First-principles data

compound	system	theory	length of the new Zr-N bond in the product [Å]
β-Si3N4(0001) functionalized with 6.0 NH2 and 6.0 NH per square nanometer	reaction N-Zr(NMe2)3* + NH3 + NH3 → N-Zr(NH2)(NMe2)2* + HNMe2 + NH3 (co-reactant's ligand exchange; following N-H* + Zr(NMe2)4 → N-Zr(NMe2)3* + HNMe2; the grafted Zr is bonded to one NH and one NH2 of the surface), in-plane supercell area of 1.50 nm²	r2SCAN+rVV10	2.07